Crystal	System	Theory	Remark	Hf-177 isotropic HFCC [MHz]	¹⁷⁷Hf anisotropic hyperfine parameter b (A∥ = a + 2b) [MHz]
ferroelectric orthorhombic HfO2	O_i center, charge +1, spin 1/2, about C1 symmetry, nucleus: Hf with 8 O at 2.04 to 2.30 Å, 2.19 Å from the atom with the most spin	DD-PBE0 on HSE06 geometries	this charge is never the stable one; the electron may be partly the host's own; the isotropic part lacks core polarization	-8.57	-0.30